DFT results

[DFT-r2SCAN] As2 Ni1 O9 Sr3 (space group P-3m1, No. 164): electronic DOS in a window of about ±0.4 eV centered on the Fermi energy = 0.262 states/eV per atom, spin polarization ratio near the Fermi energy = -53.77 %, highest spin moment of any atom = 1.689 μB
[DFT (LDA)] Pt1 S1 Sb1 (space group P213, No. 198), at 4 GPa: electronic DOS in a window of about ±0.4 eV centered on the Fermi energy = 0.414 states/eV per atom
[DFT-PBEsol] ordered Sn0.5Ge0.4375Si0.0625 (space group P3m1, No. 156), +1% biaxial strain parallel to (11-20): electronic DOS in a window of about ±0.4 eV centered on the Fermi energy = 0.165 states/eV per atom, elastic strain energy = 1.520 meV per atom, average of the two in-plane principal stresses (tension taken as positive) = 0.950 GPa
[PBEsol+D3] Cu4 La1 Sn2 (space group I4/mcm, No. 140): electronic DOS in a window of about ±0.4 eV centered on the Fermi energy = 0.288 states/eV per atom
[DFT-r2SCAN] 5H-BaCrO3 (space group P-3m1, No. 164), at the lattice parameters of BaVO3: electronic DOS in a window of about ±0.4 eV centered on the Fermi energy = 0.454 states/eV per atom, spin polarization ratio near the Fermi energy = 99.98 %, highest spin moment of any atom = 2.054 μB
[DFT-HSE06] O3 S4 Sr3 Ta2 (space group P63, No. 173), at the lattice parameters of Ba3Ta2O3S4: electronic DOS in a window of about ±0.4 eV centered on the Fermi energy = 0.227 states/eV per atom
[DFT-PBEsol] Cu2 Hg1 Se2 Si1 Te2 (space group Fmm2, No. 42): electronic DOS in a window of about ±0.4 eV centered on the Fermi energy = 0.158 states/eV per atom
[DFT-PBEsol] Co2 Cu6 Ni3 Pt5 (space group P1, No. 1), P1 ordering, 62% unlike pairs: electronic DOS in a window of about ±0.4 eV centered on the Fermi energy = 0.994 states/eV per atom, spin polarization ratio near the Fermi energy = -38.04 %, highest spin moment of any atom = 1.758 μB, energy per atom referenced to the P1-ordered phase with 59% unlike pairs = 2.501 meV per atom
[DFT-r2SCAN] In3 Ni12 Sn1 (space group P4/mmm, No. 123): electronic DOS in a window of about ±0.4 eV centered on the Fermi energy = 0.727 states/eV per atom, spin polarization ratio near the Fermi energy = -46.07 %, highest spin moment of any atom = 0.350 μB
[DFT-r2SCAN] Al13 C2 (space group R-3m, No. 166): electronic DOS in a window of about ±0.4 eV centered on the Fermi energy = 0.321 states/eV per atom, GH = 25.97 GPa, Hill-averaged Young's modulus = 69.57 GPa, elastic tensor component C11 = 103.2 GPa, elastic tensor component C12 = 51.00 GPa, elastic tensor component C13 = 53.63 GPa
[DFT-PBEsol] Ge3 Se8 Sr2 (space group C2/m, No. 12): electronic DOS in a window of about ±0.4 eV centered on the Fermi energy = 0.328 states/eV per atom
[BEEF-vdW] Fe2 Ni5 Pd5 (space group Pmm2, No. 25), Pmm2 ordering, 38% unlike pairs: electronic DOS in a window of about ±0.4 eV centered on the Fermi energy = 1.008 states/eV per atom, spin polarization ratio near the Fermi energy = -63.55 %, highest spin moment of any atom = 3.135 μB
[DFT-r2SCAN] Ga1 Hf4 S8 (space group F-43m, No. 216): electronic DOS in a window of about ±0.4 eV centered on the Fermi energy = 0.389 states/eV per atom
[DFT-PBEsol] In5 Ni1 Pd8 (space group Amm2, No. 38), at the lattice parameters of NiAg8In5: electronic DOS in a window of about ±0.4 eV centered on the Fermi energy = 0.597 states/eV per atom
[DFT-PBEsol] LaRu4Sb12 (space group Im-3), -0.75% uniaxial strain along [001]: electronic DOS in a window of about ±0.4 eV centered on the Fermi energy = 0.500 states/eV per atom, elastic strain energy = 0.803 meV per atom, tension-positive uniaxial stress = -1.442 GPa
[HSE06+D3(BJ)] Cu1 O6 Sn2 Zn3 (space group P4mm, No. 99) (remark: doubtful: a missing or small moment may come from starting with too little spin, or none): electronic DOS in a window of about ±0.4 eV centered on the Fermi energy = 0.172 states/eV per atom
[DFT-PBEsol] Co5Al6 (space group Immm), -0.8% uniaxial strain along [100]: electronic DOS in a window of about ±0.4 eV centered on the Fermi energy = 0.462 states/eV per atom, elastic strain energy = 0.740 meV per atom, tension-positive uniaxial stress = -2.403 GPa
[v2-sregTM] In6 P1 Sb5 (space group Pmmm, No. 47): electronic DOS in a window of about ±0.4 eV centered on the Fermi energy = 0.538 states/eV per atom
[vdW-DF-C09] As2 C1 S3 Y6 (space group C2/m, No. 12): electronic DOS in a window of about ±0.4 eV centered on the Fermi energy = 0.264 states/eV per atom
[optPBE-vdW] C2 Mo3 N2 Ti5 (space group C2, No. 5): electronic DOS in a window of about ±0.4 eV centered on the Fermi energy = 0.676 states/eV per atom
[DFT-PBEsol] Co1 Ni6 Pt1 Si8 (space group Pm, No. 6): electronic DOS in a window of about ±0.4 eV centered on the Fermi energy = 0.274 states/eV per atom
[PBEsol+SOC] B2 Ba2 Co1 O6 (space group R-3m, No. 166): electronic DOS in a window of about ±0.4 eV centered on the Fermi energy = 0.337 states/eV per atom, highest spin moment of any atom = 2.580 μB, largest orbital moment magnitude on any atom = 0.376 μB
[DFT-HSE06] VFeAs2 (space group Pmc21), spins up-down-up-down: electronic DOS in a window of about ±0.4 eV centered on the Fermi energy = 0.199 states/eV per atom, highest spin moment of any atom = 2.780 μB
[WC] Co3 Mo2 Si1 (space group P63/mmc, No. 194), at the lattice parameters of Mn2Co3Si: electronic DOS in a window of about ±0.4 eV centered on the Fermi energy = 1.275 states/eV per atom